At the ωB97M-V//ωB97X-D3(BJ) level, gaseous GaCl(OiPr) (name: chloro(isopropoxo)gallium) (remark: the ion is at best metastable) shows an energy change of the cation on relaxation from the neutral geometry of -1.12 eV.
At the RPBE on r2SCAN+rVV10 geometries level, a short-circuited W(110)/Hf₀.₅Zr₀.₅O₂(001)/W(110) capacitor with a polar Pca2_1 film (8 cation planes thick, ordered alloy, bcc W strained to fit the film, abrupt single-domain model, polarization counted from cubic fluorite, with La in place of all the outermost cations and 1/2 O removed for each outermost cation at its top interface, at the top electrode) (remark: the same calculation in r2SCAN+rVV10 missed its lab check; includes any change in the interface's bonding) shows a Φn(P away from electrode) − Φn(P toward electrode) of 0.66 eV.
According to r²SCAN, a Zn atom (bonded to 4 O; 3.27 Å from the defect) at an O vacancy (charge +2; the missing O was bonded to 1 In and 2 Ga; nearest metals In at 2.5 Å, Ga at 2.6 Å, Ga at 2.8 Å, Zn at 3.3 Å and Zn at 3.3 Å) in amorphous InGaZnO4 of low density (4.75 g/cm³) (remark: such values missed their lab check; a learned potential made the glass) has a ⁶⁷Zn C_Q of 24.7 MHz and a quadrupolar asymmetry of 0.86.
At the r²SCAN level, the Zr-Cu compound Zr₂Cu in I4/mmm (cell and coordinates from the r²SCAN meta-GGA) (remark: the lattice has imaginary phonons at 295 K in one or more functionals) shows a resistivity–mean free path product for transport along a, constant-λ approximation of 14.0 ×10⁻¹⁶ Ω m², a ρλ along the c axis at constant λ of 22.6 ×10⁻¹⁶ Ω m² and a resistivity-mean free path product ρλ in the constant-λ approximation (from the orientationally averaged conductivity) of 16.0 ×10⁻¹⁶ Ω m².